Relaxed structures from a DFT study of the aqueous cleavage of the Si-C bond of Si(OH)F2-CH3 (a cluster model of a low-k organosilicate) by NH2O⁻; 3 further explicit waters

They can include metastable forms and fragments. Learned potentials proposed many of the starting structures.

The reactants' complex (1 C, 2 F, 12 H, 1 N, 5 O and 1 Si atoms, charge -1, singlet), relaxed in B3LYP-D4 in a continuum of water:
22
pbc="F F F"
O -0.057 -0.481 0.191
Si 0.144 -1.99 0.598
F -1.255 -2.826 0.468
F 1.067 -2.769 -0.504
C 0.847 -2.346 2.263
O -2.192 0.379 -1.141
N -1.72 0.95 -2.364
O 1.047 0.74 -1.973
O 0.335 1.573 1.817
O 1.454 2.998 -0.345
H -1.377 0.05 -0.661
H 0.951 -3.43 2.431
H 1.841 -1.88 2.365
H 0.195 -1.933 3.048
H -2.113 1.895 -2.401
H -2.177 0.426 -3.117
H 0.125 0.898 -2.307
H 0.845 0.211 -1.162
H 0.157 0.771 1.241
H -0.541 1.886 2.087
H 1.36 2.271 -1.003
H 1.064 2.606 0.468

The products' complex (1 C, 2 F, 12 H, 1 N, 5 O and 1 Si atoms, charge -1, singlet), relaxed in B3LYP-D4 in a continuum of water:
22
pbc="F F F"
O 0.003 1.76 -1.971
Si 0.59 1.185 -0.501
F 0.178 2.664 0.278
F 0.974 -0.286 -1.256
C 1.848 -0.838 2.9
O -0.472 0.441 0.593
N -0.806 -0.949 0.525
O 2.208 1.384 -0.109
O -2.854 -1.262 -1.254
O -1.763 0.139 -3.411
H -0.36 2.655 -1.914
H 2.592 -1.21 3.619
H 2.068 -1.238 1.9
H 0.844 -1.162 3.208
H -1.006 -1.197 1.498
H 1.883 0.26 2.866
H 2.379 2.191 0.395
H -2.104 -1.2 -0.581
H -2.957 -2.209 -1.427
H 0.048 -1.458 0.274
H -2.174 -0.385 -2.687
H -1.118 0.715 -2.945

An intermediate (1 C, 2 F, 12 H, 1 N, 5 O and 1 Si atoms, charge -1, singlet), relaxed in B3LYP-D4 in a continuum of water:
22
pbc="F F F"
O -2.036 0.474 0.286
Si -0.875 -0.713 -0.068
F -0.646 0.118 -1.674
F -1.127 -1.358 1.506
C -1.353 -2.283 -0.97
O 1.557 1.1 -2.729
N 2.36 0.775 -1.593
O 0.728 -0.41 0.318
O 1.219 0.873 2.654
O -1.407 1.917 2.611
H -2.158 1.098 -0.444
H -1.505 -3.136 -0.292
H -2.287 -2.123 -1.534
H -0.579 -2.555 -1.706
H 3.121 0.184 -1.941
H 1.306 0.013 -0.377
H 2.794 1.653 -1.291
H 1.067 0.353 1.822
H 1.344 0.206 3.346
H 0.664 0.777 -2.465
H -1.703 1.431 1.809
H -0.484 1.605 2.73

An intermediate (1 C, 2 F, 12 H, 1 N, 5 O and 1 Si atoms, charge -1, singlet), relaxed in B3LYP-D4 in a continuum of water:
22
pbc="F F F"
O 1.063 0.6 1.631
Si 0.99 1.162 -0.064
F 2.699 0.784 -0.127
F 1.382 2.793 0.416
C 0.888 1.646 -1.925
O 0.666 -0.651 -0.614
N 0.984 -1.63 0.328
O -0.781 1.431 0.213
O -1.52 -2.933 0.541
O -2.363 -0.443 1.183
H -1.855 -3.176 -0.336
H 0.332 2.59 -2.062
H 0.382 0.883 -2.541
H 1.891 1.8 -2.359
H 0.183 -2.294 0.419
H 1.839 -2.138 0.064
H -1.192 1.871 -0.542
H -1.771 0.27 0.784
H -1.913 -2.039 0.73
H 0.231 0.79 2.085
H -3.267 -0.193 0.943
H 1.132 -1.122 1.233
